When Nb5CN4 [R-3m] (at 5 GPa) is calculated with HSE06 hybrid DFT, the calculated bandgap energy is 0.00 eV. We ran rev-vdW-DF2 on ReNbSe₂Te₂ [P6̄m2] and found that its calculated bandgap energy is 0.00 eV. When intermetallic ZnNi₅ [P6̄2m] (at the lattice parameters of MgNi₅) is calculated with DFT (PBEsol), the density of states within about 0.2 eV of the Fermi energy is 1.563 states/eV per atom, the spin polarisation in the vicinity of the Fermi level is -68.62 %, the maximum site-projected spin moment is 0.435 μ_B, the MAE per atom (> 0 for easy axis) is 0.046 meV per atom, the K_MCA (> 0 for an easy axis) is 0.652 MJ/m³ and the local orbital moment on the most magnetic species is 0.038 μ_B. We ran SCAN on strontium gold boride (SrAu₂B₂) [Fddd] and found that its density of states within about 0.2 eV of the Fermi energy is 0.358 states/eV per atom.